Calculated properties

amorphous SiO2 (densified), reaction Si-O + HF → Si-F + H-O of one molecule with one Si-O bond, bond with the minimum transition-state energy among those sampled | r2SCAN+rVV10 (remark: barely checked against measurements; the glass is a bond-switching model; probably about 0.2 eV too low, to judge by coupled cluster on molecules) | energy barrier relative to the most stable pre-reaction complex at the bond: 0.58 eV
Si(100)-(2×1) with two Cl per dimer, one on each dimer atom, reaction Cl* + SiHCl3 → H* + SiCl4, in-plane cell area 1.18 nm² | optB88-vdW//r2SCAN+rVV10 (remark: r2SCAN+rVV10 missed its lab check on barriers) | reaction barrier from the adsorbed state: 1.90 eV | E_TS relative to the separated reactants: 1.53 eV
H-covered Si(001)-2×1, with its top layer of Ge, reaction H* + H* → H2(g) (recombinative desorption) at neighbouring atoms of two dimers in one row (Ge-H and Ge-H), in-plane supercell area 2.36 nm² | HSE06-D3(BJ)//r2SCAN+rVV10 (remark: r2SCAN+rVV10 missed its lab check on barriers) | forward activation energy: 1.73 eV | reverse activation barrier measured from the adsorbed final state: 0.03 eV | maximum uphill energy along the full pathway through desorption, from any state to any later one: 1.78 eV
a-Si3N4 with an areal density of 4.3 per nm² for NH2 and 4.3 per nm² for NH, reaction [C2H3O2]* + Hf(MeCp)2Me2 → Me* + [C2H3O2]Hf(MeCp)2Me (Hf(MeCp)2Me2 = dimethylbis(methylcyclopentadienyl)hafnium) at a full inhibitor layer of acetic acid (bound by AcOH + NH2* → C2H3O2* + NH3; 4.3 per nm²), less one molecule per cell,, in-plane cell area 1.16 nm² | rev-vdW-DF2//r2SCAN+rVV10 (remark: not checked against measurements; crowded by its periodic images; from a constrained structure, not a true saddle; its edge-sharing tetrahedra may be unusually reactive; one patch of a glass that a learned potential made; the slab has a lower form) | reaction barrier from the adsorbed state: 1.70 eV